Computed values

Ni4O8Sr (space group R-3m, rhombohedral)
functional: r2SCAN+U
bulk modulus B: 102 GPa

InSnY2 (space group P4/mmm, tetragonal), 119Sn nuclear gamma resonance (NGR) spectrum
functional: DFT (r2SCAN)
Sn Mössbauer shift δ (w.r.t. CaSnO3 or SnO2): 1.93 mm/s
ΔEQ(Sn): 1.39 mm/s
electric field gradient Vzz at Sn: -16.8 ×10²¹ V/m²
electric field gradient asymmetry η at the tin nucleus: 0.00

BaF8Y2 (space group P4/mmm, tetragonal)
functional: r2SCAN + spin-orbit coupling
valence-band spin-splitting energy: 0.00 meV
VB spin-splitting coefficient α: 0.00 eV Å
conduction-band spin splitting: 0.00 meV
SOC-induced spin-splitting parameter α (conduction band): 0.00 eV Å

MnRhIrAl (space group F-43m)
functional: DFT (r2SCAN)
lightness in the CIE L*a*b* color space: 77
colour parameter a*: -1
CIELAB b*: 2
C*ab: 3

NdRb2S4Sm (space group P2/m, monoclinic)
functional: r2SCAN+rVV10 shifted to the HSE06 gap
refractive index in the long-wavelength limit: 2.16
optical dielectric constant: 4.67
refractive index at 589 nm: 2.27
Δn (long-wavelength limit): 0.103
birefringence Δn at 589 nm: 0.132
Abbe number Vd: 14

K3O6PuSr2 (space group C2/m, monoclinic)
functional: r2SCAN+U
magnetization: 0.17 T

MgRh4Y3 (space group R-3m, rhombohedral)
functional: DFT (r2SCAN)
real part of the dielectric function at 633 nm: -6.2
dielectric loss factor ε″ at 633 nm wavelength: 12

CaMo2O4 (space group Cmcm, orthorhombic)
functional: r2SCAN+U
nearest-neighbour bond length d(Mo–O): 2.08 Å
nearest-neighbour bond length d(Ca–O): 2.27 Å